Calculated properties

ZnGeAsP (P-4), superlattice with 2/2 periodicity / r2SCAN meta-GGA (remark: doubtful) / CBM effective mass: 0.09 m_0
MoS2, freestanding sheet, bilayer, 180° twist, S on top of Mo / DFT-LDA / conduction band minimum below the vacuum level: 4.49 eV